First-principles data

compound, symmetry, theory, result
PbGe₃Se₂Te₂, "Cm, no. 8", HISS, computed VBM–CBM gap 0.96 eV
Hf2ZnN, R-3m, PBEsol, density of states N(E) averaged over approximately EF ± 0.2 eV 0.425 states/eV per atom; average vF 4.317 10⁵ m/s